DFT results

Compound; Space group; Case; Theory; Remark; Result
Na3InI2Cl4; P-1; ε_biax = +3% in the (001) plane; DFT-HSE06; doubtful: two programs disagree under PBEsol; longest distance from Cl to its first shell of neighbours 3.171 Å
Cl3F; Cmc21; -; HSE06+D3; -; longest distance from Cl to its first shell of neighbours 1.968 Å
InAlCl6; C2; ε_biax = +1% in the (001) plane; HSE06+D3; -; "longest distance from Cl to its first shell of neighbours 2.532 Å; strain normal to the (001) plane -0.312 %"
K2HfCl2I4; C2/m; +2.4% axial strain in the [001] direction; DFT-r2SCAN; -; "longest distance from Cl to its first shell of neighbours 2.423 Å; mean transverse strain -0.653 %"